Formula & Space group & System & Method & Ionisation energy [eV] \\
\hline
CaAlSiH & P3m1 & (11-20) surface, 8.2 Å film & r2SCAN & 4.34 \\
Ba$_{2}$BiLi$_{2}$Sb(11-20) surface & P-6m2 & thickness t = 12.3 Å & r2SCAN & 3.38 \\
Cl$_{6}$Pb$_{2}$Pd(001) surface & P2$_{1}$/c & thickness t = 12.1 Å & r²SCAN+rVV10 & 6.61 \\
ilmenite-type O$_{3}$SnZn(10-11) surface & R-3 & thickness t = 13.1 Å & vdW-DF-C09 & 6.69 \\
BeCu$_{2}$I$_{4}$(101) surface & I-42m & thickness t = 15.8 Å & HSE06 & 6.23 \\
Ag$_{2}$SeSiTe$_{2}$(010) surface & Cmc2$_{1}$ & thickness t = 11.1 Å & HSE06 & 5.56 \\
Ag$_{2}$Se(010) surface & Pnma & thickness t = 4.8 Å & HISS+SOC & 6.47 \\
K$_{2}$MgSnTe$_{4}$(100) surface & I-42m & thickness t = 12.8 Å & r2SCAN & 5.73 \\
PtS$_{2}$ & Pbca & two-dimensional crystal, 3L & r²SCAN+rVV10 & 5.50 \\
LiSe$_{2}$TlZn(010) surface & C2/m & thickness t = 8.3 Å & r2SCAN & 5.20 \\
GaSe$_{2}$Tl(100) surface & I4/mcm & thickness t = 4.0 Å & MS1 & 5.69 \\
CScSeY(11-20) surface & P6$_{3}$mc & thickness t = 9.0 Å & PBEsol & 3.89 \\
O$_{8}$Ru$_{3}$Sr$_{2}$(110) surface & C2/m & thickness t = 5.4 Å & r2SCAN & 3.64 \\
CoMn$_{2}$O$_{6}$ & P-31m & two-dimensional crystal, 1-layer & r2SCAN & 8.53 \\
beta-Ge$_{3}$N$_{4}$(10-10) surface & - & thickness t = 13.9 Å & PBEsol & 6.89 \\
Sb$_{2}$SeTe$_{2}$ & P2$_{1}$/m & two-dimensional crystal, 3L & HSE12s & 5.12 \\